First-principles data

ordered Mg₀.₅Zn₀.₅Se (No. 115), hydrogen at an interstitial site, atomically ordered alloy; HSE06; minimum H–Se interatomic distance in charge state +1 1.48 Å; minimum H–Zn interatomic distance in charge state -1 1.76 Å